First-principles data

Compound; Space group; Theory; Remark; Alloy formation enthalpy from the C2/m parent compounds Sr4SbBr5 and Ba4SbBr5 [meV per atom]
Ba3SrSbBr5; Imm2; HSE; doubtful: it includes the strain energy of another functional's geometry; -8.220
BaSr3SbBr5; Imm2, #44; r²SCAN; doubtful: the cell and its end members may not have kept one structure; -9.959